First-principles data

dissociative electron attachment to gas-phase GeBr$_{2}$I yielding Br⁻ and GeBrI; PBE0-D3(BJ)//ωB97X-D3(BJ) (remark: not checked against measurements); thermochemical threshold at 0 K: -1.56 eV
gas-phase dissociative electron attachment e⁻ + GaMe(SH) → GaMe + SH⁻; B2GP-PLYP-D3(BJ)//ωB97X-D3(BJ) (remark: not checked against measurements); thermochemical threshold at 0 K: -0.13 eV
gas-phase dissociative electron attachment e⁻ + SnH3Et → SnH3 + C2H5⁻; B2GP-PLYP-D3(BJ)//ωB97X-D3(BJ) (remark: not checked against measurements); thermochemical threshold at 0 K: 3.06 eV
gas-phase dissociative electron attachment e⁻ + PH2(NHtBu) → PH(NHtBu)⁻ + H; r²SCAN-D4//ωB97X-D3(BJ) (remark: not checked against measurements); thermochemical threshold at 0 K: 2.43 eV
gas-phase dissociative ionization e⁻ + Nb(O)Me → NbO + CH3⁺ + 2 e⁻; PBE0-D3(BJ)//ωB97X-D3(BJ) (remark: not checked against measurements); thermochemical threshold at 0 K: 12.49 eV
the gas-phase dissociative ionization e⁻ + PCl2(OEt) → PCl(OEt) + Cl⁺ + 2 e⁻; ωB97M-V//ωB97X-D3(BJ) (remark: not checked against measurements); thermochemical threshold at 0 K: 16.62 eV
gas-phase electron-impact dissociative ionization e + Rh(CO)(N$_{2}$) → Rh(CO)⁺ + N$_{2}$ + 2e; PBE0-D3(BJ)//ωB97X-D3(BJ) (remark: not checked against measurements); thermochemical threshold at 0 K: 8.67 eV
gas-phase dissociative electron attachment e⁻ + TeMe2 → TeMe⁻ + CH3; B2GP-PLYP-D3(BJ)//ωB97X-D3(BJ) (remark: not checked against measurements); thermochemical threshold at 0 K: 0.55 eV
the gas-phase ion-pair formation e⁻ + SnClI3 → SnI3⁺ + Cl⁻ + e⁻; ωB97M-V//ωB97X-D3(BJ) (remark: not checked against measurements); thermochemical threshold at 0 K: 7.57 eV
gas-phase dissociative electron attachment e⁻ + ZnMe(NHtBu) → ZnMe⁻ + NHtBu; ωB97M-V//ωB97X-D3(BJ) (remark: not checked against measurements); thermochemical threshold at 0 K: 2.57 eV
the gas-phase dissociative electron attachment e⁻ + SnMe3(OSiMe3) → SnMe3⁻ + OSiMe3; B2GP-PLYP-D3(BJ)//ωB97X-D3(BJ) (remark: not checked against measurements); thermochemical threshold at 0 K: 2.89 eV
gas-phase dissociative electron attachment e⁻ + Mo(EtCp)2H → Mo(EtCp)2⁻ + H; PBE0-D3(BJ)//ωB97X-D3(BJ) (remark: not checked against measurements); thermochemical threshold at 0 K: 2.08 eV